First-principles data

Calculations on RuMgP₂ [R3m, #160] with PET-OMat-S (machine-learned potential) yield an average volume per atom of 20.8 Å³ per atom.